NiSi [Pnma], free-standing 1.34 nm thick (010) film, 8 atomic layers, 300 K, current along [100]
functional: PBEsol on rescaled r2SCAN geometries
remark: not checked against measurements
ballistic-limit G/W (chemical potential shift Δμ = -0.2 eV): 8.38 G₀/nm
ballistic-limit G/W (chemical potential shift Δμ = -0.1 eV): 9.22 G₀/nm
ballistic-limit G/W (chemical potential shift Δμ = +0.1 eV): 10.8 G₀/nm
ballistic-limit G/W (chemical potential shift Δμ = +0.2 eV): 10.7 G₀/nm

nickel monoaluminide (NiAl) [Pm-3m], self-supporting film (orientation (111), thickness 1.07 nm), 13-atomic-layer slab, Al termination on both surfaces, ordered H overlayer adsorbed on the upper one at a coverage of 7.1 atoms/nm², 300 K, current ∥ [10-1]
functional: DFT (r2SCAN)
remark: not checked against measurements
ballistic-limit G/W (chemical potential shift Δμ = -0.2 eV): 8.79 G₀/nm
ballistic-limit G/W (chemical potential shift Δμ = -0.1 eV): 9.52 G₀/nm
ballistic-limit G/W (chemical potential shift Δμ = +0.1 eV): 10.0 G₀/nm
ballistic-limit G/W (chemical potential shift Δμ = +0.2 eV): 9.53 G₀/nm